Computed values

* reaction RuCp2* + O* → Ru(Cp)* + cyclo[CH(O)CHCHCHCH]* on Ru(0001): optB88-vdW//rev-vdW-DF2 (remark: this method puts whole depositions too far uphill) energy change of the surface reaction, each species adsorbed on its own -0.84 eV
* BH* dissociation into B* and H* on F-covered Mo(110) (10.7 F atoms nm⁻²), surface cell area 1.12 nm²: rev-vdW-DF2 (remark: not checked against measurements; the layer rearranges into a higher form than its reference, and a lower one may exist; the layer has a lower arrangement that the search missed) energy change of the surface reaction, each species adsorbed on its own 0.17 eV